{"formula": "SiGeBi2Te6", "sg": "P31m", "xc": "r²SCAN", "remark": "doubtful: it includes the strain energy of another functional's geometry", "energy of mixing from SiBiTe3 and GeBiTe3 in the P-31m structure [meV/atom]": 0.351}